First-principles data

With PBEsol, we obtain for NbMoTi2O8 (C222) a density of states N(E) averaged over approximately E_F ± 0.4 eV of 0.445 states/eV per atom, an electron spin polarization in an energy window around E_F of 49.28 % and a maximum site-projected spin moment of 1.545 Bohr magnetons.
Calculations on a neutral copper antisite on the calcium site (CuCa) (next to 6 Au and 2 Cu) in Ca6Au5Cu (C2/m) (periodic cell with 36 atoms) with r2SCAN yield an average outward breathing displacement of the defect's nearest neighbours of -0.407 Å and a maximum atomic displacement in the host lattice of 0.946 Å.
Calculations on the (10-10) face of Fe2Co3Ge (P-3m1) (13.8 Å slab) with r2SCAN yield a density of states N(E) averaged over approximately E_F ± 0.2 eV of 0.370 states/eV per atom, an electron spin polarization in an energy window around E_F of -16.21 % and a maximum site-projected spin moment of 3.091 Bohr magnetons.
With r²SCAN+SOC, we obtain for iodine replacing sulfur (IS) in 2H-NbS2 (substituted fraction x = 1/16) (remark: doubtful: the cells may differ in a second way, such as a distortion that only some of them made, so their differences needn't come from the stated change) a density of states N(E) averaged over approximately E_F ± 0.4 eV of 0.535 states/eV per atom.
Calculations on iodine replacing selenium (ISe) in Hg4S2SeTe (Pmm2) (substituted fraction x = 1/4) with PBEsol yield a substitutional energy of 0.01 eV.
Calculations on Ta4C2SeS3 (Pm) with OFR2 yield a density of states N(E) averaged over approximately E_F ± 0.4 eV of 0.252 states/eV per atom.
Calculations on ScVO3 (R3c) with r²SCAN-L (remark: doubtful: it includes the strain energy of another functional's geometry) yield a V2O3–Sc2O3 mixing energy (R-3c endmembers as reference) of 19.19 meV per atom.
With rVV10, we obtain for a 2D slab of NbFeSe2 (P21/c) (1 monolayer) a cleaving energy of 0.46 J/m^2.